DFT results

| Crystal | Space group | Case | Method | Result | lab value |
|---|---|---|---|---|---|
| Ca4LaSb4 | No. 182 | - | PBE | crystal density 4.65 g/cm3; decomposition energy ΔEd (compound minus competing phases) 121 meV per atom; cohesion energy 3.45 eV per atom; electronic DOS g(EF) 0.51 per eV per atom | - |
| NaB3O5 | No. 5 | - | PBE | crystal density 2.34 g/cm3; cohesion energy 6.30 eV per atom | (Na2O)0.25(B2O3)0.75 (alloy, amorphous): density = 2.266 g/cm³ (annealed glass, batch composition, Archimedes in kerosene) |
| CsMn2AsPo | No. 123 | - | r2SCAN+rVV10 | crystal density 5.88 g/cm3; decomposition energy ΔEd (compound minus competing phases) 11 meV per atom; cohesion energy 3.31 eV per atom | - |
| Cs5K5Te2Se3 | No. 119 | - | PBE | crystal density 3.10 g/cm3; decomposition energy ΔEd (compound minus competing phases) 26 meV per atom; cohesion energy 2.43 eV per atom | - |
| CoTeO3 | No. 62 | - | r2SCAN+U | crystal density 6.41 g/cm3 | - |
| TaOs2B | C2/m | no spin | r2SCAN | crystal density 18.46 g/cm3; cohesion energy 7.96 eV per atom; electronic DOS g(EF) 0.43 per eV per atom | - |
| ScHfFe3Ir | No. 186 | - | PBE | crystal density 11.07 g/cm3; decomposition energy ΔEd (compound minus competing phases) 18 meV per atom; cohesion energy 5.93 eV per atom; electronic DOS g(EF) 0.69 per eV per atom | - |
| CaAgSn2Te4 | No. 123 | - | r2SCAN+rVV10 | crystal density 6.24 g/cm3; decomposition energy ΔEd (compound minus competing phases) 63 meV per atom; cohesion energy 3.38 eV per atom; electronic DOS g(EF) 0.38 per eV per atom | - |
| Na2Li5Cu2Cl11 | No. 2 | - | r2SCAN | crystal density 2.40 g/cm3; cohesion energy 3.24 eV per atom | - |
| LiBe5H11 | No. 20 | - | PBEsol | crystal density 0.79 g/cm3 | - |
| BaMg(OH)4 | No. 129 | - | r2SCAN | crystal density 2.76 g/cm3; decomposition energy ΔEd (compound minus competing phases) 184 meV per atom; cohesion energy 4.17 eV per atom | - |
| Nb3Sb2Te5 | No. 217 | - | PBE | crystal density 7.92 g/cm3; decomposition energy ΔEd (compound minus competing phases) -9 meV per atom; cohesion energy 4.24 eV per atom | - |
| K2FeVBr6 | No. 14 | - | r2SCAN+U | crystal density 3.90 g/cm3; decomposition energy ΔEd (compound minus competing phases) 41 meV per atom | - |
| B1 SrS | - | - | r2SCAN+rVV10 | crystal density 3.65 g/cm3; decomposition energy ΔEd (compound minus competing phases) -387 meV per atom; cohesion energy 5.00 eV per atom | density = 3.7 g/cm³ (NaCl type), cohesive energy = 218.4 kcal/mol, or 4.735 eV per atom (experimental atomization energy per formula unit) |
| CaMgPN3 | Cc | - | r2SCAN | crystal density 3.13 g/cm3; decomposition energy ΔEd (compound minus competing phases) 43 meV per atom; cohesion energy 4.78 eV per atom | - |
| Li2MgSiSe4 | No. 7 | - | r2SCAN+rVV10 | crystal density 3.38 g/cm3; decomposition energy ΔEd (compound minus competing phases) 0 meV per atom; cohesion energy 3.71 eV per atom | - |
| Li2PdF6 | No. 58 | - | r2SCAN+rVV10 | crystal density 4.14 g/cm3; cohesion energy 3.77 eV per atom | Li2PdF6 (Na2SnF6 type, P42/mnm): density = 4.02 g/cm³ (X-ray) |
| Fe2P2O7 | P-1 | - | r2SCAN | crystal density 3.86 g/cm3; cohesion energy 5.33 eV per atom | - |
| FeV2S4 | No. 12 | - | PBEsol | crystal density 4.97 g/cm3; electronic DOS g(EF) 0.50 per eV per atom | - |
| KLiMgCl4 | I-4 | - | r2SCAN+rVV10 | crystal density 1.89 g/cm3; decomposition energy ΔEd (compound minus competing phases) 97 meV per atom; cohesion energy 3.52 eV per atom | - |
| Ti6BeGa2 | No. 189 | - | r2SCAN | crystal density 5.10 g/cm3; decomposition energy ΔEd (compound minus competing phases) 51 meV per atom; cohesion energy 4.47 eV per atom; electronic DOS g(EF) 1.02 per eV per atom | - |
| NbTc2Sb | Fm-3m | - | r2SCAN+rVV10 | crystal density 10.60 g/cm3; decomposition energy ΔEd (compound minus competing phases) -38 meV per atom; cohesion energy 5.99 eV per atom; electronic DOS g(EF) 0.13 per eV per atom | - |
| NaAl(CO3)2 | No. 163 | - | r2SCAN | crystal density 2.88 g/cm3; decomposition energy ΔEd (compound minus competing phases) 6 meV per atom; cohesion energy 5.77 eV per atom | - |
| NbMnSi | No. 189 | - | r2SCAN | crystal density 6.77 g/cm3; electronic DOS g(EF) 0.53 per eV per atom | - |